Computed values

When the TiCoAl(0 0 1) surface [Cmcm, #63] (8.0 Å thin film) is calculated with optB86b-vdW (remark: doubtful: it includes the strain energy of another functional's geometry), the surface energy σ is 2.23 J/m².

We ran PBEsol on Ba$_{4}$PtAg$_{2}$ [P$\bar{1}$, #2] and found that its density of states within about 0.4 eV of the Fermi energy is 0.617 states/eV per atom.

When Y2PtAg [P4/mmm] is calculated with PBEsol (remark: doubtful), the density of states within about 0.2 eV of the Fermi energy is 0.672 states/eV per atom.

We ran HSE06 on HfPd$_{6}$Zn$_{5}$ [Cmmm, #65] and found that its density of states within about 0.4 eV of the Fermi energy is 0.236 states/eV per atom.

When MgZnSiO$_{4}$ [P2/m, #10] is calculated with mBEEF (remark: doubtful), the m$_{h}$* (harmonic average over directions) is 2.587 m0.

When Ti$_{2}$Sn$_{3}$SSe$_{9}$ [Cm, #8] is calculated with PET-OMAD-S (machine-learned potential) (remark: doubtful: it includes the strain energy of another functional's geometry), the formation enthalpy is -0.60 eV per atom.

When neutral Vac$_{As}$ (site 1 of 4) in InGa$_{6}$As$_{4}$Sb$_{3}$ [P1, #1] (supercell size: 28 atoms) is calculated with vdW-DF2, the calculated HOMO-LUMO gap is 0.000 eV.

When the WMn$_{2}$Al(1 1 0) surface [Fm$\bar{3}$m, #225] (6.2 Å thin film) is calculated with r2SCAN (remark: doubtful: it includes the strain energy of another functional's geometry), the surface energy σ is 1.95 J/m².